NiPtSi (P$\bar{6}$2m) by LDA (remark: doubtful: it includes the strain energy of another functional's geometry) → energy of mixing ΔE$_{mix}$ (reference states: Pt$_{2}$Si and Ni$_{2}$Si, both in space group P$\bar{6}$2m) 43.96 meV atom⁻¹